DFT results

Crystal & Symmetry & Method & Result \\
\hline
SrYb(CN₂)Br₂ & Cm, no. 8 & r2SCAN shifted to the HSE06 gap + SOC & calculated absorption edge offset above E_g 0.27 eV; energy at which direct absorption first reaches 10 per micrometre 2.93 eV; coefficient of direct absorption for 589 nm light 0.00 per μm; theoretical maximum power conversion efficiency of a 0.5 μm thick solar cell from direct absorption 8.9 % \\
BaMg2PtZn & I4mm & r²SCAN & 450 nm reflectance 53 %; 550 nm reflectance 65 %; 633 nm reflectance 68 %; 650 nm reflectance 69 % \\
TaNb6Mo & Cmmm & r²SCAN & absorptive part of the interband relative permittivity at 0.5 eV 79; absorptive part of the interband relative permittivity at 0.75 eV 24; absorptive part of the interband relative permittivity at 1 eV 13; absorptive part of the interband relative permittivity at 1.25 eV 13; absorptive part of the interband relative permittivity at 1.5 eV 16; absorptive part of the interband relative permittivity at 2 eV 21 \\
Ba4BiP & P4/mmm & r2SCAN+rVV10 & bare Drude plasma energy 2.23 eV; minimum Drude plasma frequency over polarization directions 2.18 eV; lowest plasmon frequency 8.88 eV; solar absorptance of an opaque sample 71 %; daylight transmittance of a 10 nm film 58 %; spectral extent of optical hyperbolicity 0.00 eV \\
CaSbAsO₆ & P-31c, no. 163 & r2SCAN shifted to the HSE06 gap & refractive index in the long-wavelength limit 1.81; high-frequency dielectric constant 3.29; RI at 589 nm 1.84; static electronic birefringence 0.065; optical birefringence at 589 nm 0.069; Abbe number 51 \\
Ca₄NiCu₃ & Pmm2, no. 25 & r²SCAN & C44 25.9 GPa; C55 27.4 GPa; C66 24.0 GPa \\
Ti₅Fe₆Al & Immm, no. 71 & r²SCAN & average interband dielectric loss factor ε″ over the 800–2500 nm band 15 \\
SrAgAl & P2₁/c, no. 14 & r²SCAN & formation energy per atom -0.3 eV atom⁻¹ \\